Calculated properties

crystal & case & method & remark & ΔE_B(Zr 3d) relative to the same atom in the defect-free system [eV] \\
\hline
a-ZrO2-coated a-Al2O3 & Zr atom (bonded to 6 O at 2.06 to 2.33 Å and 1 Al at 3.19 Å; 2.3 Å from the defect's centre; 0.6 Å into the amorphous ZrO2 from the interface) at an O vacancy (charge 0; 0.9 Å into the amorphous Al2O3 from the interface) in a stack & r2SCAN ΔSCF on HSE06 geometries & atoms' shifts narrowly missed their lab check; one small model of the interface; includes a wider rearrangement of the stack & -0.70 \\